Calculated properties

Q: What does transition-state theory on r2SCAN-D4//PBE0-D3(BJ) give for the gas-phase reaction HfEt(OMe)3 → HfH(OMe)3 + C2H4 (remark: not checked against measurements)?
A: The log10 of the high-pressure rate constant in s⁻¹ (300 °C) is -0.4 and the log10 of the high-pressure rate constant in s⁻¹ (400 °C) is 1.6.

Task: estimate the transition-state theory on r2SCAN-D4//PBE0-D3(BJ) result for the gas-phase reaction GaH2(SiH3) → GaH + SiH4 (remark: not checked against measurements).
Answer: log10 of the high-pressure rate constant in s⁻¹ (300 °C) -0.4 and log10 of the high-pressure rate constant in s⁻¹ (400 °C) 1.5

Task: estimate the transition-state theory on CCSD(T)//PBE0-D3(BJ) result for the gas-phase reaction Hf(NEtMe)(OMe)3 → HfH(OMe)3 + MeN=CHMe (remark: not checked against measurements; the saddle lies below the separated products).
Answer: log10 of the high-pressure rate constant in s⁻¹ (300 °C) -2.9 and log10 of the high-pressure rate constant in s⁻¹ (400 °C) -0.5